[r²SCAN+rVV10] SrIn12Bi6 in R-3: ρλ along the worst axis = 22.2 ×10⁻¹⁶ Ω m²
[r2SCAN] intermetallic Y4In5Ga2 in P2/m, no. 10: ρλ along the worst axis = 36.6 ×10⁻¹⁶ Ω m²
[r2SCAN] intermetallic La4NiPd3 in Pmm2, no. 25: ρλ along the worst axis = 19.7 ×10⁻¹⁶ Ω m²
[r2SCAN] Hf3ZrC2Sb2 in P3m1: ρλ along the worst axis = 21.4 ×10⁻¹⁶ Ω m²
[r2SCAN] lithium rhodium silicide (Li2RhSi2) in R-3m, no. 166: ρλ along the worst axis = 14.9 ×10⁻¹⁶ Ω m²
[r2SCAN] Y2IrCuC in P4/mmm: ρλ along the worst axis = 21.6 ×10⁻¹⁶ Ω m²
[r2SCAN] intermetallic Sr2MgAg6 in P-3m1, no. 164: ρλ along the worst axis = 18.4 ×10⁻¹⁶ Ω m²
[r2SCAN] Nb2VC2 in C2/m: ρλ along the worst axis = 17.4 ×10⁻¹⁶ Ω m²
[r2SCAN] intermetallic Sc2CrMn3 in C2, no. 5: ρλ along the worst axis = 48.1 ×10⁻¹⁶ Ω m²
[r2SCAN] La2Ir3AuSn4 in P-4m2: ρλ along the worst axis = 66.3 ×10⁻¹⁶ Ω m²
[r2SCAN] Zr2Co3Ru in P63/mmc: ρλ along the worst axis = 21.1 ×10⁻¹⁶ Ω m²
[r2SCAN] intermetallic Y3Pd2Au in P4/mmm, no. 123: ρλ along the worst axis = 13.3 ×10⁻¹⁶ Ω m²
[r2SCAN] intermetallic Sc13Ga2 in P-1, no. 2: ρλ along the worst axis = 60.2 ×10⁻¹⁶ Ω m², spin polarization P of the electric current = 13 %
[r2SCAN] Zr6C2ON3 in C2/m, no. 12: ρλ along the worst axis = 23.4 ×10⁻¹⁶ Ω m²
[r2SCAN] intermetallic BaSrAu4 in P6/mmm, no. 191: ρλ along the worst axis = 40.5 ×10⁻¹⁶ Ω m²
[r²SCAN+rVV10] actinium iridium selenide (Ac4Ir2Se) in R-3m, no. 166: ρλ along the worst axis = 315 ×10⁻¹⁶ Ω m²